Simulation summary

r2SCAN-L run on Pt2Pd4GeSi2 (space group P1), neutral Pd on the Pt site (3-fold site), calculated in a cell of 27 atoms finished: density of states within about 0.4 eV of the Fermi level = 0.226 states/eV per atom
hybrid DFT (HSE06) run on Ta4CuGa (space group I422), neutral Cu vacancy, 24-atom cell, from the pure elements (remark: doubtful: it includes the strain energy of another functional's geometry) finished: formation energy = 2.3 eV
DFT (PBEsol) run on L12 Fe3Pt (space group Pm-3m), Ta substituting for Fe, 1 in 24 finished: lattice constant a = 3.683 Å, mean distance from the doped site to its 12 nearest neighbours = 2.659 Å, change in volume per atom = 0.799 %
hybrid DFT (HSE06) run on La8Ge5As (space group I-4), neutral La vacancy (site 1 of 2), 28-atom cell, from the pure elements (remark: doubtful: it includes the strain energy of another functional's geometry) finished: formation energy = 2.9 eV
TPSS run on KTlCl4 (space group I41/a), (0 0 1) surface plane, slab thickness = 11.3 Å finished: ionization potential = 7.8 eV
DFT (PBEsol) run on rhombohedral beta-CuCNS, Te substitutional on Cu, sublattice concentration 1/8 finished: net spin moment of the cell = 1 μB
r2SCAN+D3(BJ)-ATM run on Ga3Al3P4As2 (space group Cm), Ge substitutional on Ga (site 3 of 3), sublattice concentration 1/9 finished: substitution energy = 1.8 eV
HSE03 run on Hf2Co2Au (space group P4/mbm), (1 0 0) surface plane, slab thickness = 3.5 Å (remark: doubtful: it includes the strain energy of another functional's geometry) finished: surface energy = 1.4 J/m²
hybrid DFT (HSE06) run on SrNbO3 (space group R-3c), neutral O vacancy, calculated in a cell of 40 atoms finished: density of states within about 0.4 eV of the Fermi level = 0.253 states/eV per atom
DFT-LDA run on CoAl12 (space group Im-3), (0 0 1) surface plane, slab thickness = 7.4 Å (remark: doubtful: it includes the strain energy of another functional's geometry) finished: surface energy = 1.1 J/m²
DFT-LDA run on akimotoite (MgSiO3), Br substitutional on O, dopant: Br, 16.7% finished: net spin moment of the cell = 0.980 μB, largest spin moment on one atom = 0.080 μB
TASK run on Cs2NH5 (space group Cm), (0 1 0) surface plane, slab thickness = 6.6 Å finished: ionization potential = 3.4 eV
DFT (r2SCAN) run on RbGdTe4 (space group P4/nbm) finished: largest spin moment on one atom = 7.095 μB
PBEsol+DMFT run on MnFe2Ga (space group Immm) finished: largest lasting moment of a d shell in the paramagnet = 2.858 μB, largest instantaneous moment of a d shell = 3.205 μB
DFT (PBEsol) run on ZrTe2 (space group C2/m), (0 1 0) surface plane, slab thickness = 11.6 Å finished: mean distance to the nearest neighbour = 2.850 Å, distance between the film's outermost nuclei = 10.25 Å, shortest distance between two atoms = 2.722 Å
DFT (PBEsol) run on CsTiTe2 (space group C2/c) (remark: doubtful: the gap is so narrow that the bands may be inverted) finished: mean electron effective mass = 1.62 electron masses
DFT (r2SCAN) run on Hf2Zr2Ni3As8 (space group P-4m2), Si substituting for As (site 3 of 4), 6.25% Si finished: lattice constant a = 3.810 Å, lattice constant c = 17.39 Å, mean distance from the doped site to its 2 nearest neighbours = 2.192 Å, change in volume per atom = -0.267 %
hybrid DFT (HSE06) run on Ga3PAs2 (space group C2221), neutral As on the Ga site (next to 2 As and 2 P), calculated in a cell of 24 atoms finished: theoretical gap between filled and empty levels = 0.132 eV
DFT (r2SCAN) run on MgRhGa (space group P31m), neutral Ga vacancy, calculated in a cell of 27 atoms finished: density of states within about 0.4 eV of the Fermi level = 0.390 states/eV per atom
DFT (r2SCAN) run on ordered SrZr0.5Ti0.5O3 (space group I4/m) finished: theoretical widest gap near the Fermi level = 3.099 eV, theoretical gap between filled and empty levels = 3.099 eV
r2SCAN+SOC run on HfTa5W6 (space group Immm), (0 0 1) surface plane, slab thickness = 13.7 Å finished: work function = 4.9 eV
SevenNet-0 (machine-learned potential) run on InAl5As6 (space group P1), neutral O interstitial, 36-atom cell, from the pure elements finished: formation energy = -1.3 eV
DFT (PBEsol) run on BaNb2O6 (space group Pbam) finished: formation energy = -2.9 eV per atom
DFT (PBEsol) run on SrIn2Bi (space group Pmmn) finished: density of states within about 0.2 eV of the Fermi level = 0.322 states/eV per atom